one Ni adatom on the Rh(111) surface biaxially compressed by 3%; transition-state theory on PBEsol (remark: not checked against measurements; functionals disagree on its spin; only a scale, as the barrier is under 3 kT); per-path rate constant for hopping in the lowest-barrier direction at 400 °C 1.8e+11 s⁻¹
isolated W adatom on Ta(110) with 25% Mg in the top layer; transition-state theory on r²SCAN+rVV10 (remark: not checked against measurements; the search for paths was incomplete; the adatom is metastable, as it's lower once it enters or rearranges the surface; a saddle lies slightly off the traced path; the added element's arrangement is assumed); per-path rate constant for hopping in the lowest-barrier direction at 25 °C 3.7e-21 s⁻¹; per-path rate constant for hopping in the lowest-barrier direction at 100 °C 1.6e-14 s⁻¹; per-path rate constant for hopping in the lowest-barrier direction at 250 °C 5.8e-07 s⁻¹; per-path rate constant for hopping in the lowest-barrier direction at 400 °C 0.0089 s⁻¹
a single Bi adatom on Zr(0001); transition-state theory on r²SCAN+rVV10 with PBEsol's prefactor (remark: this method missed its lab check on barriers; the slab's magnetism may be an artefact; only a scale, as the barrier is under 3 kT); per-path rate constant for hopping in the lowest-barrier direction at 25 °C 1.7e+11 s⁻¹; per-path rate constant for hopping in the lowest-barrier direction at 100 °C 2.6e+11 s⁻¹; per-path rate constant for hopping in the lowest-barrier direction at 250 °C 4.3e+11 s⁻¹; per-path rate constant for hopping in the lowest-barrier direction at 400 °C 5.6e+11 s⁻¹
lone Re ad-atom on Ni(111); transition-state theory on RPBE (remark: the same calculation in r2SCAN+rVV10 missed its lab check on barriers; functionals disagree on its spin); per-path rate constant for hopping in the lowest-barrier direction at 25 °C 9e+10 s⁻¹
lone Ag ad-atom on Au(100); transition-state theory on RPBE with r²SCAN+rVV10's prefactor (remark: the same calculation in r2SCAN+rVV10 missed its lab check on barriers); per-path rate constant for hopping in the lowest-barrier direction at 25 °C 72000 s⁻¹; per-path rate constant for hopping in the lowest-barrier direction at 100 °C 2.4e+06 s⁻¹; per-path rate constant for hopping in the lowest-barrier direction at 250 °C 1.3e+08 s⁻¹; per-path rate constant for hopping in the lowest-barrier direction at 400 °C 1.2e+09 s⁻¹
a single Ni adatom on Al(111) under 1.5% of biaxial compression; transition-state theory on PBEsol with r²SCAN+rVV10's prefactor (remark: not checked against measurements; only a scale, as the barrier is under 3 kT); per-path rate constant for hopping in the lowest-barrier direction at 100 °C 2.2e+11 s⁻¹; per-path rate constant for hopping in the lowest-barrier direction at 250 °C 4.5e+11 s⁻¹; per-path rate constant for hopping in the lowest-barrier direction at 400 °C 6.8e+11 s⁻¹
a single Fe adatom on Pd(111); transition-state theory on r²SCAN+rVV10 with PBEsol's prefactor (remark: this method missed its lab check on barriers; the slab's magnetism may be an artefact); per-path rate constant for hopping in the lowest-barrier direction at 25 °C 1.3e+10 s⁻¹; per-path rate constant for hopping in the lowest-barrier direction at 100 °C 4e+10 s⁻¹; per-path rate constant for hopping in the lowest-barrier direction at 250 °C 1.4e+11 s⁻¹
a single Au adatom on Ru(0001) under 3% of biaxial tension; transition-state theory on PBEsol with r²SCAN+rVV10's prefactor (remark: not checked against measurements; only a scale, as the barrier is under 3 kT); per-path rate constant for hopping in the lowest-barrier direction at 250 °C 6.1e+10 s⁻¹; per-path rate constant for hopping in the lowest-barrier direction at 400 °C 1.2e+11 s⁻¹
a single S adatom on bare TaC(100); transition-state theory on r²SCAN+rVV10 (remark: this method missed its lab check on barriers); per-path rate constant for hopping in the lowest-barrier direction at 25 °C 26000 s⁻¹; per-path rate constant for hopping in the lowest-barrier direction at 100 °C 1.1e+06 s⁻¹; per-path rate constant for hopping in the lowest-barrier direction at 250 °C 7.7e+07 s⁻¹; per-path rate constant for hopping in the lowest-barrier direction at 400 °C 8.3e+08 s⁻¹
isolated Al adatom on monolayer WSe2 under 3% biaxial tensile strain; transition-state theory on rev-vdW-DF2 with r²SCAN+rVV10's prefactor (remark: the same calculation in r2SCAN+rVV10 missed its lab check on barriers); per-path rate constant for hopping in the lowest-barrier direction at 25 °C 1.1e+08 s⁻¹; per-path rate constant for hopping in the lowest-barrier direction at 100 °C 9.2e+08 s⁻¹; per-path rate constant for hopping in the lowest-barrier direction at 250 °C 1.1e+10 s⁻¹; per-path rate constant for hopping in the lowest-barrier direction at 400 °C 4.3e+10 s⁻¹
Ag adatom on bare InAs(110); transition-state theory on r²SCAN+rVV10 (remark: this method missed its lab check on barriers); per-path rate constant for hopping in the lowest-barrier direction at 25 °C 2e+08 s⁻¹; per-path rate constant for hopping in the lowest-barrier direction at 100 °C 1.2e+09 s⁻¹; per-path rate constant for hopping in the lowest-barrier direction at 250 °C 9.2e+09 s⁻¹; per-path rate constant for hopping in the lowest-barrier direction at 400 °C 2.8e+10 s⁻¹
lone Mn ad-atom on Ag(100); transition-state theory on PBEsol with r²SCAN+rVV10's prefactor (remark: the same calculation in r2SCAN+rVV10 missed its lab check on barriers); per-path rate constant for hopping in the lowest-barrier direction at 25 °C 400 s⁻¹; per-path rate constant for hopping in the lowest-barrier direction at 100 °C 39000 s⁻¹; per-path rate constant for hopping in the lowest-barrier direction at 250 °C 7.3e+06 s⁻¹; per-path rate constant for hopping in the lowest-barrier direction at 400 °C 1.3e+08 s⁻¹
one Ge adatom on Si(111):F (one F on each surface Si); transition-state theory on r²SCAN+rVV10 (remark: this method missed its lab check on barriers; a lower site may have been missed; the adatom is metastable, as it's lower once it enters or rearranges the surface; an idealized termination); per-path rate constant for hopping in the lowest-barrier direction at 25 °C 1.8e+09 s⁻¹; per-path rate constant for hopping in the lowest-barrier direction at 100 °C 7e+09 s⁻¹; per-path rate constant for hopping in the lowest-barrier direction at 250 °C 3.4e+10 s⁻¹; per-path rate constant for hopping in the lowest-barrier direction at 400 °C 8e+10 s⁻¹
lone Au ad-atom on Zn(0001); transition-state theory on PBEsol with r²SCAN+rVV10's prefactor (remark: the same calculation in r2SCAN+rVV10 missed its lab check on barriers); per-path rate constant for hopping in the lowest-barrier direction at 25 °C 2.4e+10 s⁻¹; per-path rate constant for hopping in the lowest-barrier direction at 100 °C 5.3e+10 s⁻¹
a single Sn adatom on TiN(111), with a full layer of NH in the places of the next N; transition-state theory on rev-vdW-DF2 with r²SCAN+rVV10's prefactor (remark: the same calculation in r2SCAN+rVV10 missed its lab check on barriers; an idealized termination); per-path rate constant for hopping in the lowest-barrier direction at 25 °C 17000 s⁻¹; per-path rate constant for hopping in the lowest-barrier direction at 100 °C 830000 s⁻¹; per-path rate constant for hopping in the lowest-barrier direction at 250 °C 6.8e+07 s⁻¹; per-path rate constant for hopping in the lowest-barrier direction at 400 °C 7.9e+08 s⁻¹
lone cobalt adatom on a pseudomorphic Cu monolayer film on Ir(111); transition-state theory on RPBE with r²SCAN+rVV10's prefactor (remark: not checked against measurements; the search for paths was incomplete; the added element's arrangement is assumed; only a scale, as the barrier is under 3 kT); per-path rate constant for hopping in the lowest-barrier direction at 100 °C 1.8e+11 s⁻¹; per-path rate constant for hopping in the lowest-barrier direction at 250 °C 3.8e+11 s⁻¹; per-path rate constant for hopping in the lowest-barrier direction at 400 °C 5.9e+11 s⁻¹